DFT-HSE06 run on baddeleyite (zirconium(IV) oxide), vacancy–Cl defect pair (V_{O}–Cl_{O}), charge -2, spin 1/2, on the O site with 4 Zr at a mean 2.21 Å and the O site with 3 Zr at a mean 2.09 Å, about C1 symmetry, nucleus: Zr with 5 O at 2.13 to 2.45 Å and 1 Cl at 2.41 Å, 3.19 Å from the atom with the most spin finished: net unpaired spin inside the atomic Voronoi polyhedron = 0.207 electrons, s-orbital spin population in the atom's PAW sphere = 0.016 electrons, PAW-sphere p spin population of the atom = 0.002 electrons, integrated d spin density inside the atomic PAW sphere = 0.123 electrons
r2SCAN+rVV10//rev-vdW-DF2 run on adsorbed cyclo[CH2CH2CH2CH2CH2] on the Ru/Si-terminated CsCl-type RuSi(110) surface (remark: the same calculation in rev-vdW-DF2 missed its lab check on binding energies) finished: harmonic ΔG_ads at 200 °C, 10 Pa = 0.52 eV, harmonic ΔG_ads at 300 °C, 10 Pa = 0.77 eV, harmonic ΔG_ads at 400 °C, 10 Pa = 1.01 eV
ωB97M-V//r2SCAN+rVV10 run on amorphous HfO2 film surface with an areal OH density of 6.7/nm², reaction O-[C4H12NSi]* + HfCpCl3 → O-Hf(C5H5)Cl2* + [C4H12NSi]Cl (HfCpCl3 = trichloro(cyclopentadienyl)hafnium) at a full inhibitor layer of bis(dimethylamino)dimethylsilane (bound by SiMe2(NMe2)2 + H* → SiC4H12N* + C2H7N; 1.7 per nm²), cell footprint 1.19 nm² (remark: not checked against measurements; one patch of a glass that a learned potential made) finished: ΔEr for forming the adsorbed products from the non-interacting reactants = 0.15 eV, ΔE, separated reactants → separated products = 0.27 eV
r2SCAN+rVV10 run on AlN, layered hexagonal, buckling suppressed by constraint, Gd dopant on 33.3% of cation sites, pinned to the wurtzite polymorph's (0001) surface mesh, biaxial in-plane strain of -2%, cation disorder from a single Al32Gd16N48 SQS finished: cell volume divided by the number of cation sites = 25.21 Å3, c/a = 1.646, mean in-plane stress (tensile positive) = -19.6 GPa
RPBE//rev-vdW-DF2 run on the reaction MoH2Cp2* → MoH2(cyclo[CCHCHCHCH])(Cp)* + H* on Mo/N-terminated β-Mo2N(001) (remark: this method puts whole depositions too far uphill) finished: reaction energy for separately adsorbed reactants and products = -0.18 eV
DFT-r2SCAN run on ruthenium monoaluminide in Pm-3m, Al self-interstitial (Al_{i}), (Al-Al)_Al dumbbell interstitial, ~⟨110⟩ orientation finished: relaxation volume V_rel calculated with a supercell of 108 lattice sites = 22.3 Å3
ωB97M-V without VV10//ωB97X-D3(BJ) run on gaseous GeH2(NH3), name: amminedihydridogermanium finished: μ = 4.73 D
HSE06 on r2SCAN+rVV10 geometries run on slab model of the orthorhombic Pca21 Hf0.5Zr0.5O2 (110) surface (free-standing, 8 cation layers), polar axis [001], Hf planes alternating with Zr planes, NH-for-O substitution at a coverage of 3 per 37 Å² on each surface (remark: not checked against measurements; sensitive to the arrangement of H) finished: size of the vacuum-level shift from one face to the other = 0.00 eV, ionisation potential shift relative to the clean slab (measured from the bulk valence band maximum, averaged over the two faces) = 0.04 eV